Calculations on Pt2ZnAl2 (space group P4/mbm, No. 127) with r2SCAN yield an electric field gradient V_zz at Pt of 9.66 ×10²¹ V/m² and an asymmetry parameter η of the Pt EFG tensor of 0.96. Calculations on Sr3MnTiO7 (space group I4mm, No. 107) with r2SCAN yield a T_N of 60 K, a mean-field estimate of the ordering temperature of 172 K, an asymptotic Curie temperature of -221 K, a width of the magnon spectrum of 29 meV and a maximum magnon propagation speed of 12 km/s. Calculations on LaMnSb2 (space group P4/nmm) with r2SCAN+SOC yield a magnetocrystalline anisotropy coefficient of 0.28 MJ/m³ and a MAE of 0.19 meV per magnetic atom. With r2SCAN+SOC, we obtain for CrMnAl2 (space group P4mm, No. 99) a magnetocrystalline anisotropy coefficient of -0.085 MJ/m³ and a MAE of -0.015 meV per magnetic atom.